Calculated properties

- Bi4Ti in Ibam: r2SCAN+D3(BJ) theoretical band gap Eg 0.0 eV
- Ga6N2P3As in P3m1, sheared by +4.5% between the [1-100] and [0001] axes: PET-OMAD-S (machine-learned potential) energy difference ΔE with respect to the unstrained lattice 4.630 meV atom⁻¹, σ_shear 1.820 GPa
- Na2RbCsSeS in Amm2: DFT (PBEsol) (remark: doubtful: it relaxed to a cell whose proportions differ from the given one's by over 8%) theoretical band gap Eg 2.1 eV
- Sn2ZrS6 in P-31m, P-31m ordered phase, 33% dissimilar pairs: PET-OMat-S+D3(BJ) (machine-learned potential) B0 41 GPa
- Cl in P21/c: GW (G0W0 from PBE) theoretical min. direct gap 4.661 eV
- SnAuSc in P-62m: DFT (PBEsol) single-crystal elastic constant C33 125.3 GPa, single-crystal elastic constant C44 40.24 GPa, VRH Poisson's ratio 0.340, longitudinal wave velocity of the polycrystalline aggregate 3.970 km/s, vt (polycrystal) 1.953 km/s, Debye temperature from elastic constants 238.0 K
- SnPTe3 in Pm, Pm ordered phase, 50% dissimilar pairs: BEEF-vdW theoretical band gap Eg 0.0 eV
- IrFe3 in P4/mmm: DFT (PBEsol) net magnetic moment μ 2.2 Bohr magnetons per atom